Simulation summary

[r²SCAN] In1 Sn1 Te1, gallium atom occupying a tin lattice site (GaSn) in a sheet, 1 out of 8 (remark: doubtful: the moment doesn't fit the electron count, so bands are partly filled on this k-mesh): net spin magnetisation per cell = 0.556 μ_B, highest spin moment of any atom = 0.053 μ_B
[optB88-vdW] 2H-SnS₂ [P3̄m1, #164], gold atom occupying a tin lattice site (AuSn), 1 out of 9 (remark: doubtful): net spin magnetisation per cell = 0.331 μ_B, highest spin moment of any atom = 0.070 μ_B
[GGA-PBEsol] Cu2 Li2 O6 Te1 [C2/m, #12], neutral antisite copper on the lithium sublattice (CuLi), 33-atom simulation cell: net spin magnetisation per cell = 0.000 μ_B, highest spin moment of any atom = 0.548 μ_B
[GGA-PBEsol] NaSr2RuO6 [P21/c], neutral O vacancy (site 2 of 3), 40-atom cell: net spin magnetisation per cell = 6 μ_B, highest spin moment of any atom = 0.826 μ_B
[WC] sphalerite ZnTe, hafnium atom occupying a zinc lattice site (HfZn), doped with 25% hafnium (remark: doubtful: the moment doesn't fit the electron count, so bands are partly filled on this k-mesh): net spin magnetisation per cell = 1.032 μ_B, highest spin moment of any atom = 0.367 μ_B
[r²SCAN] Sc2CoSnO6 [R3], neutral Sc-on-Co antisite, 40-atom cell: net spin magnetisation per cell = 8 μ_B, highest spin moment of any atom = 2.415 μ_B
[r2SCAN+D3(BJ)] CsRb2OsO4 [I-4m2], Rh substituting for Os, 1 in 4: net spin magnetisation per cell = 4.995 μ_B, highest spin moment of any atom = 1.450 μ_B
[r²SCAN] La1 Nb1 O8 Zr2 [I4̄, #82], neutral antisite niobium on the zirconium sublattice (NbZr) (4-fold site), 24-atom simulation cell: net spin magnetisation per cell = 1 μ_B, highest spin moment of any atom = 0.340 μ_B
[r2SCAN+SOC] pyrite-type PtN₂, manganese atom occupying a platinum lattice site (MnPt), doped with 6.25% manganese: net spin magnetisation per cell = 3 μ_B, highest spin moment of any atom = 3.196 μ_B, maximum magnitude of the site-projected orbital moment = 0.002 μ_B
[GGA-PBEsol] F6 Ga1 Y1 [Fm3̄m, #225], neutral fluorine monovacancy (VF), 32-atom simulation cell: net spin magnetisation per cell = 1 μ_B, highest spin moment of any atom = 0.166 μ_B
[GGA-PBEsol] Ge3 In2 N8 Zn3 [Pm, #6], neutral nitrogen monovacancy (VN) (site 2 of 8), 32-atom simulation cell (remark: doubtful): net spin magnetisation per cell = 0.116 μ_B, highest spin moment of any atom = 0.007 μ_B
[GGA-PBEsol] akimotoite (MgSiO₃), bromine atom occupying an oxygen lattice site (BrO), doped with 2.38% bromine (remark: doubtful: the cell isn't fully relaxed): net spin magnetisation per cell = 1 μ_B, highest spin moment of any atom = 0.174 μ_B